DFT results

Crystal, Symmetry, System, Theory, Remark, Result
pristine β-Si₃N₄(0001), -, "Ru atom (bonded to 7 C, and to N and Si of the surface) of intact adsorbed Ru(EtCp)2, θ = 0.67 nm⁻²", PBEsol ΔSCF on r2SCAN+rVV10 geometries, "its lab check passed, but had no case like this; the surface is metastable, as it has a lower form; partly dissociated, with a bond stretched by over 18%; its calibration, in a metal, may not carry over; less sure for a transition metal in a compound", "Ru 3d5/2 core-level binding energy (CLBE, from the surface's pre-adsorption vacuum level, aligned to one measured peak) 286.31 eV"
gas-phase formation of B(CH₃)₂(NHNH₂) and CH₄ from B(CH₃)₃ and N₂H₄ by protonolysis, -, -, transition-state theory with Eckart tunneling on PBE0-D3(BJ)//ωB97X-D3(BJ), the same calculation in ωB97M-V missed its lab check on rates, log10 k_HPL at 100 °C (k in cm³/molecule/s) -24.4; log10 k_HPL at 200 °C (k in cm³/molecule/s) -22.4; log10 k_HPL at 300 °C (k in cm³/molecule/s) -21.0; log10 k_HPL at 400 °C (k in cm³/molecule/s) -19.9
Zr_Hf at the (101) twin boundary in monoclinic HfO₂, -, "in charge state 0, with 0.82 nm² of boundary area per solute atom", DD-PBE0, not checked against measurements, "E_seg at the most stable segregation site, relative to a substitutional site in bulk HfO₂ (negative if bound) -0.04 eV"
V_Si near the HfO₂/Si(001) interface, -, "0.3 Å into the Si from interface 2, the lower (001) face of Si against HfO2, at a site bonded to 2 O + 2 Si, Fermi level at the VBM of Si, against Si", HSE06, one site in one model; includes a wider rearrangement of the stack; not checked against measurements, formation energy of the +2 charge state 0.88 eV; formation energy of the 0 charge state 1.22 eV; formation energy of the -1 charge state 2.53 eV
the reaction SiOC(CH3)(CHC(CH3)(O))* → acac* + Si* on Sc/Si-terminated ScSi(010) (axes c < a < b), -, acac: acetylacetonate, rev-vdW-DF2, not checked against measurements, reaction energy with each species adsorbed separately -0.85 eV
Ge(110) covered by 1 ML H (one per top Ge atom), -, "etch step (*Ge)GeF3 + F(g) → *Ge• + GeF4(g) (F• breaking the last Ge-Ge back bond; once the site has reacted with 2 HF), surface area of 1.36 nm² per cell", HSE06-D3(BJ)//r2SCAN+rVV10, this method missed its lab check on barriers; no saddle was found; semilocal DFT tends to lower or remove radicals' barriers, "overall energy barrier, desorption included (largest energy rise from any state to any later state) 0.31 eV"
hafnon (HfSiO₄), -, "pair made of lanthanum on the hafnium site and phosphorus on the silicon site, charge -1, spin 1/2, about C1 symmetry, nucleus: Hf with 8 O at 2.11 to 2.27 Å, 3.68 Å from the atom with the most spin", DD-PBE0 on HSE06 geometries, this charge is never the stable one, spin density integrated over the atom's Voronoi cell 0.007 electrons
Ga₇AlAs₈, "F-43m, cubic", "silicon on the aluminum site, ordered compound, μi set to the pure elements", rev-vdW-DF2 with HSE06 band edges, not checked against measurements, midgap formation energy 1.18 eV; equilibrium charge state for a mid-gap Fermi level 1 e
amorphous Ga-Zn oxide (Ga:Zn = 1:1), -, "O atom (neighbours Zn at 1.89 Å (which has 3 O), Zn at 1.91 Å (3 O), Zn at 1.95 Å (4 O), Zn at 2.13 Å (4 O); 2.73 Å from the defect) at an O vacancy (charge +2; the missing O was bonded to 1 Ga and 2 Zn; nearest metals Ga at 2.3 Å, Zn at 2.4 Å, Zn at 2.9 Å, Ga at 2.9 Å and Ga at 3.1 Å), 1 eV broadening, energy scale calibrated to ZnO's measured peak", LAK with a full core hole on r2SCAN geometries, not checked against measurements; a learned potential made the glass, peak absorption cross section at the oxygen K edge (1st peak out of 2) 0.79 Mb; X-ray absorption cross-section σ at the 2nd of 2 O K-edge peaks 0.97 Mb
the reaction Ni(dmap)2* → Ni(CH3N(CH3)CHCH(CH3)O)(dmap)* + H* on Ni/Si-terminated NiSi(111) precovered with 2.6 N(CH3)2 per nm², -, "1.54 nm² cell, dmap: 1-dimethylamino-2-propoxide", optB88-vdW//rev-vdW-DF2, "the same calculation in rev-vdW-DF2 missed its lab check on clean surfaces' barriers; the layer rearranges into a higher form than its reference, and a lower one may exist; any barrier to entering the layer is left out", ETS − E(gas-phase reactant) -0.81 eV
glassy Ta₃N₅, -, "reaction Ta-N + HBr → Ta-Br + H-N of one molecule with one Ta-N bond, one site chosen for a low-lying TS, d(Ta–N) = 1.9 Å, ∠Ta–N–Ta = 145°, 6 N on the attacked Ta, 2 Ta on the leaving N", r2SCAN on r2SCAN+rVV10 geometries, the same calculation in r2SCAN+rVV10 missed its lab check on reaction energies; a learned potential made the glass; other bonds change too; the search is unsure in glasses with a metal; the molecule splits at another bond first; the attacked bond doesn't fully break, overall reaction energy from the free gas molecule and guest-free glass to the product (negative if downhill) 0.42 eV
gas-phase dissociation Hf(iPr)(NMe2)3 → Hf(iPr)(NMe2)2 + NMe2, -, -, B2GP-PLYP-D3(BJ)//ωB97X-D3(BJ), not checked against measurements, "bond strength (BDE, 0 K) 4.37 eV"
monoclinic ZrO2, P21/c, interstitial W, HSE06, -, distance between W and its nearest neighbor O in the -2 charge state 2.08 angstrom
single adsorbed silver atom on (110)-oriented copper strained 3% in biaxial tension, -, -, transition-state theory on PBEsol with r2SCAN+rVV10's prefactor, not checked against measurements, hopping rate per path in the second easiest direction at 25 °C 3e-06 s⁻¹; hopping rate per path in the second easiest direction at 100 °C 0.012 s⁻¹; hopping rate per path in the second easiest direction at 250 °C 150 s⁻¹; hopping rate per path in the second easiest direction at 400 °C 27000 s⁻¹
8.2 O atoms nm⁻² on initially bare CoSi₂(111) ending in a Si-Co-Si trilayer, -, "reaction H2O(g) → O(surface) + H2(g), surface area of 1.10 nm² per cell", RPBE//r2SCAN+rVV10, "not checked against measurements; a rebuilt layer, which a real surface needn't reach", mean energy change of the reaction on going from zero to this coverage -0.86 eV
4H-SiC(0001) surface with one OH bonded to each topmost Si atom, -, "surface O atom (bonded to H and Si, and to Zr of the adsorbate; donating an H bond to O; 0.1 Å above the adsorbate-free surface's top heavy atom) beside intact adsorbed Zr(NMe2)4, θ = 1.02 nm⁻²", HSE06 ΔSCF on r2SCAN+rVV10 geometries, "its lab check passed, but had no case like this; an idealized termination; at best metastable, as a reacted form is lower", "O 1s core-level binding energy (CLBE, from the surface's pre-adsorption vacuum level, aligned to one measured peak) 536.87 eV"
AlN(10-10) surface terminated by one NH₂ per top-layer Al and one H per top-layer N, -, "reaction N-H* + N-Ga(NH2)2* → (N)2Ga(NH2)* + NH3 (condensation; following N-H* + GaMe3 → N-GaMe2* + CH4 and then N-GaMe2* + NH3 → N-GaMe(NH2)* + CH4 and then N-GaMe(NH2)* + NH3 → N-Ga(NH2)2* + CH4; the grafted Ga is bonded to one N and one NH2 of the surface), A = 0.93 nm² per surface cell", transition-state theory on HSE06-D3(BJ)//r2SCAN+rVV10, not checked against measurements; the products lie above the transition state, log10 of the rate constant in s⁻¹ at 100 °C 2.3; log10 of the rate constant in s⁻¹ at 200 °C 4.5; log10 of the rate constant in s⁻¹ at 300 °C 5.9; log10 of the rate constant in s⁻¹ at 400 °C 6.8
"hydroxylated β-Ga₂O₃(010) (5.8 terminal OH/nm², 5.8 bridging OH/nm²)", -, "N atom (in C6H18N3Ti; bonded to 2 C and Ti, and to Ga of the surface) of the adsorbed product of the step O-H* + Ti(NMe2)4 → O-Ti(NMe2)3* + HNMe2, θ = 0.73 nm⁻²", HSE06 ΔSCF on r2SCAN+rVV10 geometries, "its lab check passed, but had no case like this; the product may have lower forms", "N 1s core-level binding energy (CLBE, from the surface's pre-adsorption vacuum level, aligned to one measured peak) 402.91 eV"
MoO₂Cl adsorbed on the Si-terminated Mo₃Si(110) surface pre-covered by 11.8 O nm⁻², -, in-plane cell area 1.35 nm², rev-vdW-DF2, "the surface itself rearranges; the layer rearranges into a higher form than its reference, and a lower one may exist; the layer has a lower arrangement that the search missed", total net Bader charge summed over the adsorbate atoms -1.72 e; ΔΦ (after minus before adsorption) 0.22 eV; largest harmonic frequency of the adsorbed species 676 cm^-1
amorphous SiO2 with 1.4 free OH per nm², -, "etch step (*O)3Si(OH) + HF(g) + NH3(g) → (*O)2SiF(OH) + *OH + NH3(g) (HF breaking the Si-O back bond, with NH3 as the proton's relay), at the Si that starts bonded to O at 1.62, O at 1.63, O at 1.65 and O at 1.66 Å, whose 1.66 Å bond breaks, 1.45 nm² cell", HSE06-D3(BJ)//r2SCAN+rVV10, "one patch of a glass that a learned potential made; one site of one small amorphous model; the surface is metastable, as it has a lower form", computed energy gap Eg of the thin slab with its surface states prior to the reaction 6.89 eV; E_HOMO − E_vac of the slab before reaction -8.95 eV; lowest unoccupied orbital energy of the initial slab on the absolute vacuum scale -2.05 eV
"hydroxylated anatase TiO2(001), with 4.7 terminal OH per nm²", -, "surface O atom (bonded to H and 2 Ti; 1.1 Å below the adsorbate-free surface's top heavy atom) beside intact adsorbed ClF3, coverage 0.78 per nm²", r2SCAN on r2SCAN+rVV10 geometries, "the real surface's full reconstruction is left out; partly dissociated, with a bond stretched by over 18%", initial-state Bader charge of O (no core hole) -1.25 e; q_Bader(O) with the core hole (hole charge included) -0.96 e
TiSi₂, "Fddd, orthorhombic", "random substitution of titanium by magnesium, concentration 36% on the titanium sublattice, 11.9 per 100 sites overall", PBEsol, -, typical Mg–Mg NN distance 3.20 angstrom; typical dNN(Mg→Ti) 3.20 angstrom; typical dNN(Mg→Si) 2.63 angstrom; typical Ti–Ti NN distance 3.22 angstrom; typical dNN(Ti→Si) 2.54 angstrom; typical Si–Si NN distance 2.51 angstrom
corundum (Al₂O₃), -, "osmium on the aluminum site, charge -2, spin 1/2, about C1 symmetry, nucleus: O with 3 Al at 1.74 to 1.89 Å and 1 Os at 2.39 Å, 2.39 Å from the atom with the most spin", HSE06, this charge is never the stable one, ¹⁷O A-tensor eigenvalue of smallest magnitude -127 MHz; ¹⁷O A-tensor eigenvalue of intermediate magnitude -127 MHz; principal component of A(¹⁷O) with the largest absolute value -190 MHz; core correction A1c to the ¹⁷O Fermi-contact hyperfine coupling 15.5 MHz
diffusion of the pair of substitutional Cl and a vacancy on Si sites along the Σ11 (113)[1-10] symmetric tilt grain boundary in fluorite NiSi2, -, -, RPBE, not checked against measurements, "activation energy for migration along [1-10] 1.41 eV; activation energy for migration along [33-2] 2.00 eV; minimum migration barrier over directions, relative to the bulk value -0.14 eV; migration barrier in the easiest direction minus the bulk's, plus the segregation energy -1.23 eV"